Calculated properties

* monoclinic HfO2 [P21/c], phosphorus on the oxygen site, O site with Hf coordination number 3 and average bond distance 2.08 Å, supercell moment 1 μB for charge +6, 0 μB for charge +5, metastable atomic arrangement for charge +5: DFT (r2SCAN) (remark: it has rearranged away from the named sites; one charge is never the lowest (negative U); an unsure charge correction; such values missed their lab check) energy released on relaxing charge state +5 from the equilibrium geometry of charge state +6 to its own 2.09 eV